Calculated properties

Task: estimate the HSE06+D3(BJ) result for SnPt<sub>2</sub>Se<sub>6</sub> (space group C2/m, monoclinic) (-0.5% [010] uniaxial strain).
Answer: theoretical band gap 0.99 eV

Task: estimate the PET-OMat-S (machine-learned potential) result for IrRhZnGa (space group F-43m, cubic).
Answer: atomic volume 13.9 Å3/atom

Q: What does DFT-r2SCAN give for Li<sub>4</sub>UO<sub>5</sub> (space group I4/m, tetragonal) (+2.25% equibiaxial strain in (001), other strain components zero)?
A: The lowest zone-center optical phonon frequency (negative if imaginary) is 118.8 cm⁻¹, the mean clamped-ion dielectric constant is 3.886, the mean long-wavelength refractive index is 1.971 and the n<sub>e</sub> − n<sub>o</sub> is 0.063.

Task: estimate the B1WC result for HfSn<sub>2</sub>SSe<sub>5</sub> (space group P3m1, trigonal) (+0.75% [1-100] uniaxial strain).
Answer: theoretical band gap 1.44 eV